{"compound": "Mo3Al", "space_group": "Pm-3n", "system": "Sn migration by the vacancy mechanism, on Mo's site, paired with a vacancy of Mo", "method": "r²SCAN", "remark": "not checked against measurements; an upper bound; activation energies built on it missed their lab check", "migration barrier (along [010]) [eV]": 4.12, "upper bound on the migration barrier (in all three dimensions) [eV]": 4.30, "top of the highest hop in which the guest moves (above the lowest guest-vacancy pair) [eV]": 2.62}
{"compound": "Ta₂AlC", "space_group": "P6₃/mmc, no. 194", "system": "vacancy-mediated migration of zinc, on Al's site, paired with a vacancy of Al", "method": "PBEsol on r2SCAN geometries", "remark": "not checked against measurements; activation energies built on it missed their lab check", "migration barrier (within the (001) plane) [eV]": 0.69, "top of the highest hop in which the guest moves (above the lowest guest-vacancy pair) [eV]": 0.58}
{"compound": "molybdenum hemicarbide", "space_group": "Pbcn, no. 60", "system": "vacancy-mediated migration of gallium, on Mo's site, paired with a vacancy of Mo, axes a < c < b", "method": "RPBE on r2SCAN geometries", "remark": "not checked against measurements; activation energies built on it missed their lab check", "migration barrier (within the (010) plane) [eV]": 2.95, "upper bound on the migration barrier (in all three dimensions) [eV]": 3.07, "top of the highest hop in which the guest moves (above the lowest guest-vacancy pair) [eV]": 0.73}
{"compound": "NbN", "space_group": "P-6m2", "system": "Pt migration by the vacancy mechanism, on Nb's site, paired with a vacancy of Nb", "method": "PBEsol on r2SCAN geometries", "remark": "not checked against measurements; activation energies built on it missed their lab check", "migration barrier (within the (001) plane) [eV]": 3.23, "upper bound on the migration barrier (in all three dimensions) [eV]": 3.81, "top of the highest hop in which the guest moves (above the lowest guest-vacancy pair) [eV]": 2.79}
{"compound": "elemental tantalum", "space_group": "Im-3m, no. 229", "system": "vacancy-mediated migration of cadmium, on Ta's site, paired with a vacancy of Ta", "method": "PBEsol on r2SCAN geometries", "remark": "not checked against measurements", "migration barrier (in all three dimensions) [eV]": 0.93, "top of the highest hop in which the guest moves (above the lowest guest-vacancy pair) [eV]": 0.71, "solute-vacancy binding energy (positive if they attract) [eV]": 0.30}
{"compound": "diffusion of the interstitial C along the coincidence interface of Al3Sc(111) with N-terminated TiN(111)", "system": "matched at 1:4 surface cells, rotated by 0°, TiN strained by -3.4% and -3.4%", "method": "RPBE", "remark": "the same calculation in r2SCAN missed its lab check; an idealized interface", "migration barrier (along [10-1]) [eV]": 1.02, "migration barrier (along [-12-1]) [eV]": 1.02, "migration barrier in the easiest direction minus the bulk's [eV]": -0.73, "migration barrier in the easiest direction minus the bulk's, plus the segregation energy [eV]": -0.83}
{"compound": "diffusion of the pair of substitutional Cl and a vacancy on Al sites along the Σ5 (310)[001] symmetric tilt grain boundary in L12 Al3Sc", "method": "RPBE", "remark": "not checked against measurements", "migration barrier (along [001]) [eV]": 1.32}
{"compound": "diffusion of the pair of substitutional Zn and a vacancy on Ni sites in bulk CsCl-type NiAl", "method": "GGA-PBEsol", "remark": "not checked against measurements", "migration barrier [eV]": 2.68}
{"compound": "ruthenium monoaluminide", "space_group": "Pm-3m, no. 221", "system": "vacancy-mediated migration of rhenium, on Al's site, paired with a vacancy of Al", "method": "r²SCAN", "remark": "not checked against measurements; activation energies built on it missed their lab check", "migration barrier (in all three dimensions) [eV]": 4.87, "top of the highest hop in which the guest moves (above the lowest guest-vacancy pair) [eV]": 4.87}
{"compound": "niobium subnitride", "space_group": "P-31m, no. 162", "system": "vacancy-mediated migration of vanadium, on Nb's site, paired with a vacancy of Nb", "method": "PBEsol on r2SCAN geometries", "remark": "not checked against measurements; activation energies built on it missed their lab check", "migration barrier (within the (001) plane) [eV]": 3.04, "upper bound on the migration barrier (in all three dimensions) [eV]": 3.68, "top of the highest hop in which the guest moves (above the lowest guest-vacancy pair) [eV]": 2.96}
{"compound": "columbium carbide", "space_group": "Fm-3m, no. 225", "system": "Liᵢ migration", "method": "RPBE on r2SCAN geometries", "remark": "not checked against measurements; the ideal crystal is unstable in this method", "migration barrier (in all three dimensions) [eV]": 1.58, "solution energy at the highest saddle (against bulk Li) [eV]": 5.47}
{"compound": "rutile germanium(IV) oxide", "system": "Pdᵢ migration, path: the lowest for long-range travel along one line, charge 0", "method": "r²SCAN", "remark": "not checked against measurements", "migration barrier [eV]": 0.19}
{"compound": "Ta₅N₆", "space_group": "P6₃/mcm, no. 193", "system": "Coᵢ migration", "method": "RPBE on r2SCAN geometries", "remark": "not checked against measurements; a lower path may be missing; may be a little too low, as the path may rely on the cell's periodic images", "migration barrier (within the (001) plane) [eV]": 3.27, "upper bound on the migration barrier (in all three dimensions) [eV]": 5.79, "solution energy at the highest saddle (against bulk Co) [eV]": 6.15}
{"compound": "Ni₂Al₃", "space_group": "P-3m1, no. 164", "system": "vacancy-mediated migration of indium, on Al's site, paired with a vacancy of Al", "method": "PBEsol on r2SCAN geometries", "remark": "not checked against measurements; an upper bound; activation energies built on it missed their lab check", "migration barrier (within the (001) plane) [eV]": 1.11, "upper bound on the migration barrier (in all three dimensions) [eV]": 1.62, "top of the highest hop in which the guest moves (above the lowest guest-vacancy pair) [eV]": 0.63}
{"compound": "zinc-blende ZnS", "system": "Bᵢ migration, path: the lowest for long-range travel, charge -1", "method": "r²SCAN", "remark": "not checked against measurements", "migration barrier [eV]": 0.69}
{"compound": "tantalum(III) nitride", "space_group": "P-62m, no. 189", "system": "vacancy-mediated migration of potassium, on Ta's site, paired with a vacancy of Ta", "method": "PBEsol on r2SCAN geometries", "remark": "not checked against measurements; activation energies built on it missed their lab check", "migration barrier (within the (001) plane) [eV]": 5.57, "upper bound on the migration barrier (in all three dimensions) [eV]": 6.81, "top of the highest hop in which the guest moves (above the lowest guest-vacancy pair) [eV]": 2.10}
{"compound": "diffusion of the pair of substitutional Cl and a vacancy on Ru sites along the coincidence interface of RuAl(110) with O-terminated α-quartz SiO2(0001)", "system": "matched at 10:6 surface cells, rotated by 0°, SiO2 strained by 1.1% and -1%", "method": "r²SCAN", "remark": "this method missed its lab check; an idealized interface; the host has moments that may be an artifact; not relaxed in its magnetic state; a lower path may exist; the interface was relaxed in a higher electronic state", "migration barrier (along [1-10]) [eV]": 3.63, "migration barrier in the easiest direction minus the bulk's [eV]": 1.33, "migration barrier in the easiest direction minus the bulk's, plus the segregation energy [eV]": -6.06}
{"compound": "ScAl", "space_group": "Pm-3m, no. 221", "system": "vacancy-mediated migration of cadmium, on Sc's site, paired with a vacancy of Sc", "method": "optB86b-vdW on r2SCAN geometries", "remark": "not checked against measurements; the whole cell distorts, so it may depend on the cell's size; an upper bound; activation energies built on it missed their lab check", "migration barrier (in all three dimensions) [eV]": 1.46, "top of the highest hop in which the guest moves (above the lowest guest-vacancy pair) [eV]": 1.05}
{"compound": "diffusion of the interstitial O along the (114)[1-10] symmetric tilt grain boundary in C11b WSi2", "method": "r²SCAN", "remark": "not checked against measurements", "migration barrier (along [1-10]) [eV]": 1.98, "migration barrier (along [22-1]) [eV]": 2.07, "migration barrier in the easiest direction minus the bulk's [eV]": 1.03, "migration barrier in the easiest direction minus the bulk's, plus the segregation energy [eV]": -1.83}
{"compound": "boundary diffusion of the substitutional-Zn/Al-site-vacancy pair along the Σ3 (111) symmetric tilt boundary with [1-10] tilt axis in CsCl-type IrAl", "method": "RPBE", "remark": "not checked against measurements", "migration barrier (along [1-10]) [eV]": 1.11, "migration barrier (along [11-2]) [eV]": 1.11, "migration barrier in the easiest direction minus the bulk's [eV]": -1.16, "migration barrier in the easiest direction minus the bulk's, plus the segregation energy [eV]": 0.55}
{"compound": "vanadium aluminium carbide", "space_group": "P6₃/mmc, no. 194", "system": "Moᵢ migration", "method": "r²SCAN", "remark": "not checked against measurements", "migration barrier (within the (001) plane) [eV]": 0.89, "upper bound on the migration barrier (in all three dimensions) [eV]": 5.80, "solution energy at the highest saddle (against bulk Mo) [eV]": 5.41}
{"compound": "RuTi", "space_group": "Pm-3m, no. 221", "system": "vacancy-mediated migration of lanthanum, starting from La on Ru's site and a vacancy of Ru, whose lowest pair has La moved to Ti's site", "method": "r²SCAN", "remark": "not checked against measurements; a structure wasn't relaxed in its final electronic state; an upper bound; activation energies built on it missed their lab check", "migration barrier (in all three dimensions) [eV]": 4.66, "top of the highest hop in which the guest moves (above the lowest guest-vacancy pair) [eV]": 2.68}
{"compound": "pentatitanium trisilicide", "space_group": "P6₃/mcm, no. 193", "system": "Irᵢ migration", "method": "r²SCAN", "remark": "not checked against measurements; a structure wasn't relaxed in its final electronic state", "migration barrier (along [001]) [eV]": 0.44, "migration barrier (in all three dimensions) [eV]": 2.46, "solution energy at the highest saddle (against bulk Ir) [eV]": 0.93}
{"compound": "OsAl", "space_group": "Pm-3m, no. 221", "system": "vacancy-mediated migration of indium, on Al's site, paired with a vacancy of Al", "method": "RPBE on r2SCAN geometries", "remark": "not checked against measurements; an upper bound; activation energies built on it missed their lab check", "migration barrier (in all three dimensions) [eV]": 3.94, "top of the highest hop in which the guest moves (above the lowest guest-vacancy pair) [eV]": 3.38}
{"compound": "zirconium(III) nitride", "space_group": "Fm-3m, no. 225", "system": "vacancy-mediated migration of cadmium, on N's site, paired with a vacancy of N", "method": "r²SCAN", "remark": "not checked against measurements; activation energies built on it missed their lab check", "migration barrier (in all three dimensions) [eV]": 3.34, "top of the highest hop in which the guest moves (above the lowest guest-vacancy pair) [eV]": 2.38}
{"compound": "wolfram", "space_group": "Im-3m, no. 229", "system": "vacancy-mediated migration of antimony, on W's site, paired with a vacancy of W", "method": "RPBE on r2SCAN geometries", "remark": "not checked against measurements", "migration barrier (in all three dimensions) [eV]": 2.29, "top of the highest hop in which the guest moves (above the lowest guest-vacancy pair) [eV]": 0.39, "solute-vacancy binding energy (positive if they attract) [eV]": 0.98}
{"compound": "c-boron nitride", "system": "vacancy-mediated zirconium diffusion on the boron sublattice, path: the lowest for long-range travel, charge -2", "method": "r²SCAN", "remark": "not checked against measurements", "migration barrier [eV]": 5.15, "migration volume (positive if pressure raises the barrier) [Å³]": 1.4, "slope of the migration barrier with tensile biaxial strain in the (001) plane (minimum over orientations) [meV/%]": -162, "slope of the migration barrier with tensile biaxial strain in the (001) plane (maximum over orientations) [meV/%]": 161, "slope of the migration barrier with tensile strain under uniaxial stress along [110] (minimum over orientations) [meV/%]": -229, "slope of the migration barrier with tensile strain under uniaxial stress along [110] (maximum over orientations) [meV/%]": 206}
{"compound": "trimolybdenum silicide", "space_group": "Pm-3n, no. 223", "system": "Geᵢ migration", "method": "RPBE on r2SCAN geometries", "remark": "not checked against measurements; a lower path may be missing", "migration barrier (in all three dimensions) [eV]": 1.14, "solution energy at the highest saddle (against bulk Ge) [eV]": 7.21}
{"compound": "diffusion of the pair of substitutional Al and a vacancy on Hf sites in bulk monoclinic HfO2", "system": "charge -5", "method": "HSE", "remark": "the same calculation in r2SCAN missed its lab check; no finite-size charge correction", "migration barrier [eV]": 3.28}
{"compound": "diffusion of the pair of substitutional As and a vacancy on Si sites along the coincidence interface of tetragonal MoSi2(110) with Ta-terminated WC-type TaN(0001)", "system": "matched at 4:9 surface cells, rotated by 0.1°, TaN strained by 2.8% and 2.5%", "method": "r²SCAN", "remark": "this method missed its lab check; an idealized interface", "migration barrier (along [-111]) [eV]": 2.19, "migration barrier (in the plane, perpendicular to [-111]) [eV]": 2.19, "migration barrier in the easiest direction minus the bulk's [eV]": 1.28, "migration barrier in the easiest direction minus the bulk's, plus the segregation energy [eV]": -0.11}
{"compound": "diffusion of the pair of substitutional As and a vacancy on Si sites along the (211) twin boundary in C11b MoSi2", "method": "GGA-PBEsol", "remark": "not checked against measurements", "migration barrier (along [1-20]) [eV]": 1.47, "migration barrier (along [21-5]) [eV]": 1.47, "migration barrier in the easiest direction minus the bulk's [eV]": 0.56}
{"compound": "Nb₄N₃", "space_group": "I4/mmm, no. 139", "system": "vacancy-mediated migration of iridium, on Nb's site, paired with a vacancy of Nb", "method": "optB86b-vdW on r2SCAN geometries", "remark": "not checked against measurements; activation energies built on it missed their lab check", "migration barrier (within the (001) plane) [eV]": 3.65, "upper bound on the migration barrier (in all three dimensions) [eV]": 4.11, "top of the highest hop in which the guest moves (above the lowest guest-vacancy pair) [eV]": 2.14}